Y$_{2}$SeO$_{5}$ (Aem2), on the lattice of Bi2SeO5 by r2SCAN+D3(BJ) => frequency of the lowest Γ-point optical mode (negative values denote imaginary frequencies) -87.32 1/cm